crystal & theory & result \\
\hline
HfSe3 (001) on SrTa2O6 (100) & r2SCAN+rVV10 with HSE06 band edges & valence band offset of HfSe3 with respect to SrTa2O6 2.08 eV; conduction band offset of HfSe3 with respect to SrTa2O6 -1.89 eV \\
Ba2OTe (001) on YN (100), lattice match 2 & r2SCAN+rVV10 with HSE06 band edges & valence band offset of Ba2OTe with respect to YN -0.834 eV; conduction band offset of Ba2OTe with respect to YN 0.517 eV \\